We ran r2SCAN meta-GGA on Zr₃Co (Cmcm) and found that its near-Fermi-level density of states (DOS, window half-width ≈ 0.2 eV) is 1.169 states/eV per atom.
When LaB₂C₂ (I4/mcm) is calculated with DFT (PBEsol), the near-Fermi-level density of states (DOS, window half-width ≈ 0.2 eV) is 0.162 states/eV per atom.
When Pb₂MgCrO₆ (I4/m) is calculated with DFT-LDA, the near-Fermi-level density of states (DOS, window half-width ≈ 0.2 eV) is 0.109 states/eV per atom.
We ran WC on MgCu4In (F-43m) and found that its near-Fermi-level density of states (DOS, window half-width ≈ 0.2 eV) is 0.440 states/eV per atom.
When Hf₂WB₂ (P4/mbm) is calculated with revTPSS, the near-Fermi-level density of states (DOS, window half-width ≈ 0.2 eV) is 0.439 states/eV per atom.
When Lu3Ag2Al (P-3m1) (on the lattice of Y3Ag2Al) is calculated with DFT (PBEsol), the near-Fermi-level density of states (DOS, window half-width ≈ 0.2 eV) is 0.684 states/eV per atom, the unscreened plasma energy averaged over polarisation directions is 3.718 eV, the intraband plasma energy for polarisation parallel to the basal plane is 3.887 eV, the c-axis Drude plasma frequency is 3.353 eV, the orientation-averaged ρλ product is 15.11 10⁻¹⁶ Ω m² and the ρ0λ within the basal plane is 13.81 10⁻¹⁶ Ω m².
We ran r2SCAN meta-GGA on YPtAuAg (I-4m2) (+1% uniaxial strain along [001]) and found that its near-Fermi-level density of states (DOS, window half-width ≈ 0.2 eV) is 0.436 states/eV per atom, its average vF is 5.281 10⁵ m/s, its strain energy is 0.215 meV/atom and its axial stress under uniaxial loading (tensile positive) is 0.663 GPa.
When D022 ZrAl3 (I4/mmm) is calculated with r2SCAN meta-GGA, the near-Fermi-level density of states (DOS, window half-width ≈ 0.2 eV) is 0.320 states/eV per atom and the average vF is 6.401 10⁵ m/s.
When Hf₂CrMn₃ (R-3m) (+1.5% strain along the [1-100] axis, no transverse cell relaxation) is calculated with DFT (PBEsol), the near-Fermi-level density of states (DOS, window half-width ≈ 0.2 eV) is 0.937 states/eV per atom, the spin polarization near the Fermi level is 34.37 %, the largest single-site spin moment (m_max) is 1.076 μ_B, the strain energy is 2.643 meV/atom and the axial stress under uniaxial loading (tensile positive) is 4.064 GPa.
When HfZrV₂Si₂ (I4mm) (in the unit cell of HfZrNb₂Si₂) is calculated with r2SCAN meta-GGA, the near-Fermi-level density of states (DOS, window half-width ≈ 0.2 eV) is 0.554 states/eV per atom.
When Ge₃C (R3m) is calculated with HISS, the near-Fermi-level density of states (DOS, window half-width ≈ 0.2 eV) is 0.050 states/eV per atom.
When La₃CoSb (Pm-3m) is calculated with optB88-vdW, the near-Fermi-level density of states (DOS, window half-width ≈ 0.2 eV) is 0.880 states/eV per atom.
We ran DFT-LDA on SrAg₂GeSi (I4mm) and found that its near-Fermi-level density of states (DOS, window half-width ≈ 0.2 eV) is 0.300 states/eV per atom.
We ran OFR2 on Sc₄Nb₃Se (Cmmm) and found that its near-Fermi-level density of states (DOS, window half-width ≈ 0.2 eV) is 0.972 states/eV per atom.
When V₃IrGeSi₃ (R3) is calculated with N12, the near-Fermi-level density of states (DOS, window half-width ≈ 0.2 eV) is 0.798 states/eV per atom.
When ε-Au₃In (uniaxial strain ε = -3% along [001]) is calculated with HSE06 hybrid DFT, the near-Fermi-level density of states (DOS, window half-width ≈ 0.2 eV) is 0.266 states/eV per atom and the axial stress under uniaxial loading (tensile positive) is -1.335 GPa.
We ran DFT (PBEsol) on MnFe₂Sn (Fm-3m) (remark: not the ground state) and found that its near-Fermi-level density of states (DOS, window half-width ≈ 0.2 eV) is 1.155 states/eV per atom, its average vF is 1.348 10⁵ m/s, its spin polarization near the Fermi level is 88.75 %, its Hill shear modulus is 61.07 GPa, its modulus of elasticity (Hill average) is 166.5 GPa and its C11 is 226.1 GPa.
When Hf₂Nb₂CN₃ (P4/mmm) is calculated with r2SCAN meta-GGA, the near-Fermi-level density of states (DOS, window half-width ≈ 0.2 eV) is 0.409 states/eV per atom.
We ran HSE06 hybrid DFT on Hf3TiPd2 (P4mm) and found that its near-Fermi-level density of states (DOS, window half-width ≈ 0.2 eV) is 0.537 states/eV per atom.
We ran mBEEF on Zr₂PtPdGa₂ (P-6m2) and found that its near-Fermi-level density of states (DOS, window half-width ≈ 0.2 eV) is 0.551 states/eV per atom.
When SiC (P-6m2) is calculated with DFT-LDA, the near-Fermi-level density of states (DOS, window half-width ≈ 0.2 eV) is 0.286 states/eV per atom, the average vF is 10.71 10⁵ m/s and the energy relative to the P63mc phase is 1279 meV/atom.
When Sc3CoIn2 (P4/mmm) is calculated with r2SCAN meta-GGA, the near-Fermi-level density of states (DOS, window half-width ≈ 0.2 eV) is 0.332 states/eV per atom, the spin polarization near the Fermi level is 6.68 % and the largest single-site spin moment (m_max) is 1.568 μ_B.
When CaPdZnGa₂ (I-4m2) is calculated with DFT (PBEsol), the near-Fermi-level density of states (DOS, window half-width ≈ 0.2 eV) is 0.460 states/eV per atom, the Hill shear modulus is 22.10 GPa, the modulus of elasticity (Hill average) is 60.52 GPa, the C11 is 99.28 GPa, the C12 is 49.67 GPa and the C13 is 75.25 GPa.
We ran DFT (PBEsol) on Ti₅Cu (Cmmm) (in the unit cell of V₅Cu) and found that its near-Fermi-level density of states (DOS, window half-width ≈ 0.2 eV) is 1.452 states/eV per atom.